DFT results

Within r²SCAN, CaNi₂Al₉ in P6/mmm is found to have a formation energy of -0.36 eV/atom.
Within r²SCAN+rVV10 shifted to the HSE06 gap, C₆H₄KN₃O₃S in P2₁2₁2₁ is found to have an onset of direct absorption at 1 per μm of 4.54 eV, a computed onset above band gap of 0.12 eV, an onset of direct absorption at 10 per μm of 4.72 eV, a direct absorption at 589 nm of 0.00 per μm and an efficiency of an ideal solar cell 0.5 μm thick by direct absorption of 0.0 %.
Within r²SCAN+rVV10, the 237Np Mössbauer resonance in Cs₄U₃NpS₁₂ in Im3̄m is found to have an isomer shift against NpAl2 (Np) of -5 mm/s.
Zr8Pd3Ag in P4/mmm was studied in r²SCAN, where its absorption of a small sphere in water (400 to 700 nm) equals 14 μm²/μm³ and its absorption of a small sphere in water (700 to 1350 nm) equals 3.9 μm²/μm³.
Ru₂Ir₃ in C2/c was studied in r²SCAN, where its resistivity times mean free path along worst axis equals 6.07 ×10⁻¹⁶ Ω m².
Ni(NH₃)₂C₂O₄ in C2/c was studied in r²SCAN+U+rVV10, where its elastic constant (C44) equals 13.7 GPa, its elastic constant (C55) equals 12.7 GPa, its elastic constant (C66) equals 6.7 GPa, its elastic constant (C15) equals 6.4 GPa, its elastic constant (C25) equals -9.6 GPa and its elastic constant (C35) equals -4.8 GPa.
Within HSE06, K2Na3InCl6 in C2/m is found to have a computed band gap of 3.78 eV.
C44H26 in P-1 was studied in r²SCAN + SOC, where its valence spin splitting equals 0.00 meV, its valence spin splitting coefficient α equals 0.00 eV Å, its conduction spin splitting equals 0.00 meV and its conduction spin splitting coefficient α equals 0.00 eV Å.
Gd₂ZnFeO₆ in R3̄ was studied in r²SCAN+U, where its nearest neighbours (Fe–O) equals 1.94 Å, its nearest neighbours (Zn–O) equals 2.03 Å and its nearest neighbours (Gd–O) equals 2.27 Å.
Within r²SCAN, La₂Cu₄AlSn₃ in P4̄m2 is found to have an absorption of a small sphere in water (400 to 700 nm) of 16 μm²/μm³ and an absorption of a small sphere in water (700 to 1350 nm) of 7.4 μm²/μm³.
LaPdPtIn in P3̄m1 was studied in r²SCAN, where its mean Bader charge (La) equals 1.59 e, its mean Bader charge (Pd) equals -0.80 e, its mean Bader charge (Pt) equals -1.21 e and its mean Bader charge (In) equals 0.43 e.
Within HSE06, Li₂YZrF₈ in I4̄ is found to have a sizes of the largest moments within atomic spheres (Zr) of 0.50 μB.